{"formula": "NiB", "sg": "Cmcm, No. 63", "case": "averaged over orientations, single crystal with fully diffuse surfaces", "xc": "RPBE + a Boltzmann size-effect model", "remark": "not checked against measurements; its bulk resistivity comes from a calculation that missed its lab check", "295 K resistivity of a square nanowire, 5 nm × 5 nm cross-section [μΩ-cm]": 34.8, "295 K resistivity of a square nanowire, 10 nm × 10 nm cross-section [μΩ-cm]": 22.8, "295 K resistivity of a square nanowire, 20 nm × 20 nm cross-section [μΩ-cm]": 16.8, "295 K resistivity of a square nanowire, 50 nm × 50 nm cross-section [μΩ-cm]": 13.3}
{"formula": "Pd/Si-terminated Fe2P-type Pd2Si(0001) with 12.4 O atoms per nm², deposited at random and annealed", "case": "mean of 2 samples, cut with its top layer 1.75 Å above the next (Pd/Si) layer, termination variant 1, 145 Å² surface cell", "xc": "r2SCAN", "remark": "not checked against measurements; some of the deposited atoms didn't stay", "k∥-conserving fraction of electron reflection": 0.59, "fraction of electron reflection that is interband": 0.36}
{"formula": "CoSi2", "sg": "Fm-3m, No. 225", "case": "randomly located silicon vacancy defects (V_Si), 12.1 per 100 lattice sites, or 18% of the Si sites, atoms at rest, averaged over directions", "xc": "PBEsol + Kubo-Greenwood", "remark": "not checked against measurements; the lattice partly rebuilt itself on relaxing; a cell changed shape, which a film might not allow; not fully relaxed", "residual electrical resistivity [μΩ-cm]": 267, "residual resistivity per unit defect concentration [μΩ cm per % of sites]": 22}
{"formula": "amorphous Ga-Zn oxide (Ga:Zn = 1:1)", "xc": "DD-RSH-CAM (Thomas-Fermi range)", "remark": "a learned potential made the glass; this method's gaps are too wide, to judge by measurements; larger cells give narrower gaps", "calculated bandgap with tail states included [eV]": 5.03}
{"formula": "isolated Mo adatom at an Ni-alloyed close-packed step edge on Mo(110) (Ni in alternate edge sites)", "xc": "PBEsol", "remark": "the same calculation in r2SCAN+rVV10 missed its lab check on metal adatoms; the added element's arrangement is assumed; one such structure, met by chance", "adsorption energy from the free atom, once it has entered or rearranged the surface [eV]": -6.971}
{"formula": "aqueous-phase reaction of the F⁻ ion with the hydrogen-terminated Si10 cage that cleaves the SiF2-Si bond at an edge site representing the (100) surface", "case": "3 further explicit waters, etchant at 1 mol/L, associative path", "xc": "r2SCAN-D4/SMD//B3LYP-D4", "remark": "this method missed its lab check", "Gibbs free energy of activation ΔG‡ at 25 °C for the greatest climb from the reactants or any previously reached minimum [kJ/mol]": 44.6, "log10 of the pseudo-first-order Eyring rate constant per bond in s⁻¹ at 25 °C and 1 mol/L etchant": 5.0}
{"formula": "β-Si3N4", "case": "Ti(Si) center, charge -2, spin 1, about Cs symmetry", "xc": "r2SCAN on HSE06 geometries", "spin population summed over all N atoms [electrons]": 0.34, "spin population summed over all Si atoms [electrons]": 0.27, "spin population summed over all Ti atoms [electrons]": 1.40}
{"formula": "NbSi2", "sg": "P6422", "case": "(11-20) surface, outer planes as cut: NbSi2/Nb2Si2/Si2/NbSi2 at depths of 0.0/1.2/1.3/2.4 Å", "xc": "rev-vdW-DF2", "remark": "not checked against measurements", "WF [eV]": 4.45, "experimental value": "NbSi2 (P6222): work function 4.18 eV (298 K)"}
{"formula": "perovskite-type SrTiO3 in which zirconium replaces 1 of the titanium atoms in 4 formula units", "case": "(001) film clamped to the lattice of SrVO3, space group P4, pseudocubic axes a ≤ b", "xc": "r2SCAN+rVV10", "remark": "not checked against measurements; for one orientation of the dopants; omits the quantum motion that keeps real SrTiO3 non-polar; includes local shifts around the defects", "average polar displacement of Ti along a [Å]": 0.000, "b component of the average Ti polar displacement [Å]": 0.000, "average polar displacement of Ti along c [Å]": 0.129}
{"formula": "free-standing α-Al2O3(01-12) slab (corundum, R-3c) with 8 cation layers", "case": "indexed on a 4.8 × 4.8 × 13.0 Å cell, with 3 H2O taken up on each face per 24 Å² cell", "xc": "r2SCAN on r2SCAN+rVV10 geometries", "remark": "the same calculation in r2SCAN+rVV10 missed its lab check", "surface energy γ (mean of both faces, relative to the crystal and free H2O at 0 K) [J/m^2]": -0.64, "mean H2O uptake energy per molecule, relative to the adsorbate-free film (negative if downhill) [eV]": -1.309}
{"formula": "low-density amorphous structure of InGaZnO4 at 5.24 grams per cubic centimetre", "case": "In atom (bonded to 5 O; 4.00 Å from the defect) at an O vacancy holding two H (charge 0; as two H on metals; the missing O was bonded to 2 In and 2 Zn; nearest metals Zn at 2.1 Å, In at 2.2 Å, Zn at 2.6 Å, In at 3.2 Å and Ga at 3.4 Å)", "xc": "r2SCAN", "remark": "such values missed their lab check, which had only other elements; a learned potential made the glass; includes a lasting rearrangement of the glass", "¹¹⁵In quadrupolar coupling constant C_Q [MHz]": 183, "quadrupolar asymmetry": 0.64}
{"formula": "SiH(SiH3)2-Cl + OH⁻ (Si-Cl cleavage in water, cluster model of halogen-etched Si)", "case": "3 further explicit waters, etchant at 1 mol/L, direct path with no adduct", "xc": "PBE0-D3(BJ)/SMD//B3LYP-D4", "remark": "this method missed its lab check", "Gibbs free energy of the reactant complex relative to the separated reactants at 25 °C [kJ/mol]": 40.2, "Gibbs energy ΔG of the post-reactive complex relative to the reactants at infinite separation (25 °C) [kJ/mol]": -73.7}